Calculated properties

PET-OMAD-S (machine-learned potential) gives Sc2S2Te in Immm, #71 a VRH shear modulus G of 32.28 GPa, an E_VRH of 79.58 GPa, a polycrystalline Poisson's ratio ν (Hill average) of 0.233, a longitudinal wave velocity of the polycrystalline aggregate of 4.888 km s⁻¹, a transverse sound velocity vt of the polycrystalline aggregate of 2.885 km s⁻¹ and a θD^el of 329.4 K.
r2SCAN gives ordered GaP0.25As0.75 in P-4m2, #115 a VRH shear modulus G of 49.92 GPa, an E_VRH of 123.1 GPa, an elastic stiffness constant C11 of 152.3 GPa, an elastic stiffness constant C12 of 25.07 GPa and an elastic stiffness constant C13 of 53.54 GPa.
PET-OMat-S (machine-learned potential) gives Ga2AlBSb4 in P-42m, #111 a VRH shear modulus G of 30.53 GPa, an E_VRH of 77.19 GPa, an elastic stiffness constant C11 of 84.91 GPa, an elastic stiffness constant C12 of 40.66 GPa, an elastic stiffness constant C13 of 39.66 GPa and an elastic stiffness constant C33 of 81.60 GPa.
SevenNet-0 (machine-learned potential) predicts that Mn3FeRh2 in P4/mmm has a VRH shear modulus G of 83.77 GPa, an E_VRH of 221.8 GPa, an elastic stiffness constant C11 of 253.8 GPa, an elastic stiffness constant C12 of 153.5 GPa, an elastic stiffness constant C13 of 200.5 GPa and an elastic stiffness constant C33 of 333.1 GPa.